Computed values

[r²SCAN] Sn4SiGe3 (Cm), -0.5% uniaxial strain along [001]: mean atomic volume = 28.3 A^3/atom
[r²SCAN] tetragonal ordered Ga0.5Al0.5N (P4/nmm), biaxially strained by +1.6% in the (001) plane: computed direct band gap = 2.563 eV
[r²SCAN] rhombohedral InAl4N2As3 (R3m): formation enthalpy = -0.39 eV per atom
[MACE-MPA-0 (machine-learned potential)] TaVW2 (Imm2): G_VRH = 101.8 GPa, VRH Young's modulus = 273.3 GPa, ν (Hill average) = 0.343, vL (polycrystal) = 5.231 km s⁻¹, aggregate shear-wave velocity VS = 2.560 km s⁻¹, Debye temperature from elastic constants = 339.5 K